| Crystal | Space group | Case | Method | Surface formation energy [J/m²] |
|---|---|---|---|---|
| rhombohedral Al2PSb | R3m, rhombohedral | (11-20) surface plane, 14.4 Å thick film | PBEsol | 0.61 |
| trigonal HgZnSe2 | P3m1, trigonal | (11-20) surface plane, 4.2 Å thick film | PET-OMat-S (machine-learned potential) | 0.11 |